Computed values

The etch step *Al + *NH + HF(g) + HF(g) → *Al-F + *NH-H + HF(g) (HF splitting its H-F bond over Al and NH, with a second HF as the proton's relay) on (OH + H)/AlN(10-10) (1 OH per top Al site, 1 H per top N site) (cell area 0.93 nm²) was studied in HSE06-D3(BJ)//r²SCAN+rVV10 (remark: the surface is metastable, as it has a lower form), where its calculated Eg of the thin slab before reaction, surface states included equals 5.85 eV, its slab valence band maximum (VBM) including surface states, relative to vacuum, before reaction equals -7.55 eV and its lowest unoccupied level of the slab relative to the vacuum level before reaction equals -1.69 eV.
Within HSE06-D3(BJ)//r²SCAN+rVV10, the reaction O-P(NMe2)2* + H2O → O-P(NMe2)(OH)* + HNMe2 (co-reactant's ligand exchange; following O-H* + P(NMe2)3 → O-P(NMe2)2* + HNMe2; the grafted P is bonded to one O of the surface) on α-cristobalite SiO2(101) with 4.9 single silanols per nm² (1.63 nm² cell) is found to have a calculated thin-slab Eg including surface states prior to reaction of 5.51 eV, a highest occupied orbital energy E_HOMO of the unreacted slab (vacuum level at zero) of -6.34 eV, a slab LUMO energy relative to vacuum before the reaction step of -0.84 eV, a calculated band gap Eg of the thin slab with surface states at the transition-state geometry of 4.54 eV, a calculated post-reaction bandgap of the thin slab with surface states included and any volatile product desorbed of 5.94 eV and a vacuum-aligned highest occupied eigenvalue of the slab in the final state without any gas-phase product of -6.87 eV.
The reaction N-SiH2Cl* + N → N-SiHCl* + NH (hydrogen abstraction by a radical; following N-H* + SiH2Cl2 → N-SiH2Cl* + HCl; the grafted Si is bonded to one NH of the surface) on NH2/NH-terminated β-Si3N4(0001) (6.0 and 6.0 nm⁻², respectively) (cell area 1.50 nm²) was studied in HSE06-D3(BJ)//r²SCAN+rVV10, where its calculated thin-slab Eg including surface states prior to reaction equals 4.44 eV, its highest occupied orbital energy E_HOMO of the unreacted slab (vacuum level at zero) equals -5.32 eV, its slab LUMO energy relative to vacuum before the reaction step equals -0.88 eV, its calculated band gap Eg of the thin slab with surface states at the transition-state geometry equals 2.59 eV, its calculated post-reaction bandgap of the thin slab with surface states included and any volatile product desorbed equals 2.80 eV and its vacuum-aligned highest occupied eigenvalue of the slab in the final state without any gas-phase product equals -5.30 eV.
The etch step F(g) → F (on the site's own Si), with the surface's Si-Si parted (the first reaction of F• near the Si-Si dimer bond of (*Si)2(*SiF)SiF; biaxially strained by -2%) on Si(100)-(2×1), with one F on each dimer atom (1.14 nm² cell) was studied in r²SCAN+rVV10 (remark: its k-points omit Γ, so the gap may be too wide; the etchant has already bound at the start; the saddle may be that of another motion), where its calculated energy gap Eg of the thin slab with its surface states at the transition state equals 0.44 eV.
Within HSE06-D3(BJ)//r²SCAN+rVV10, the etch step COF2(g) → COF (on 1 Ge and 1 Si) + F (on 1 Si) (COF2 breaking its C-F bond) on bare Si0.5Ge0.5(100), with buckled dimers (p(2×2)) (1.22 nm² cell) (remark: its k-points omit Γ, so the gap may be too wide; one random arrangement of the alloy) is found to have a calculated Eg of the thin slab before reaction, surface states included of 0.92 eV, a slab valence band maximum (VBM) including surface states, relative to vacuum, before reaction of -5.42 eV, a lowest unoccupied level of the slab relative to the vacuum level before reaction of -4.51 eV and a calculated thin-slab band gap including surface states with the products adsorbed of 1.12 eV.
Within HSE06-D3(BJ)//r²SCAN+rVV10, the etch step (*Ge)2GeBr2 → the surface without it + GeBr2(g) (GeBr2 leaving; once the site has reacted with 1 Br2) on dimerized Ge(100)-(2×1) with one terminal Ge-Br bond per dimer atom (cell area 1.28 nm²) (remark: includes the strain of a crowded layer; its k-points omit Γ, so the gap may be too wide; one ligand starts as a bridge to another atom; other bonds change too) is found to have a calculated energy gap Eg of the thin slab with its surface states at the transition state of 1.29 eV, a calculated HOMO–LUMO gap of the thin slab after the step (including surface states, any gaseous product removed) of 0.70 eV, a vacuum-aligned highest occupied level of the product slab, free of gaseous products of -6.38 eV and a bottom of the slab's unoccupied states relative to vacuum at the end of the step, with any evolved gas removed of -5.68 eV.
The reaction O-H* + (O)2Ti(OiPr)2* → (O)3Ti(OiPr)* + iPrOH (later ligand exchange; following O-H* + Ti(OiPr)4 → O-Ti(OiPr)3* + iPrOH and then O-H* + O-Ti(OiPr)3* → (O)2Ti(OiPr)2* + iPrOH; the grafted Ti is bonded to two O and one OH of the surface) on hydroxylated α-Al2O3(0001), with 15.3 bridging OH per nm² (cell area 1.37 nm²) was studied in HSE06-D3(BJ)//r²SCAN+rVV10, where its calculated thin-slab Eg including surface states prior to reaction equals 5.56 eV, its highest occupied orbital energy E_HOMO of the unreacted slab (vacuum level at zero) equals -6.58 eV, its slab LUMO energy relative to vacuum before the reaction step equals -1.01 eV, its calculated band gap Eg of the thin slab with surface states at the transition-state geometry equals 5.50 eV, its calculated post-reaction bandgap of the thin slab with surface states included and any volatile product desorbed equals 5.75 eV and its vacuum-aligned highest occupied eigenvalue of the slab in the final state without any gas-phase product equals -6.50 eV.
Within HSE06-D3(BJ)//r²SCAN+rVV10, the etch step CH3F(g) → CH3 (on 1 O) + F (on 1 Ge) (CH3F breaking its C-F bond) on bare rutile GeO2(110) (1.07 nm² cell) (remark: sensitive to the slab's thickness) is found to have a calculated Eg of the thin slab before reaction, surface states included of 3.49 eV, a slab valence band maximum (VBM) including surface states, relative to vacuum, before reaction of -9.17 eV, a lowest unoccupied level of the slab relative to the vacuum level before reaction of -5.68 eV, a calculated energy gap Eg of the thin slab with its surface states at the transition state of 3.21 eV and a calculated thin-slab band gap including surface states with the products adsorbed of 3.55 eV.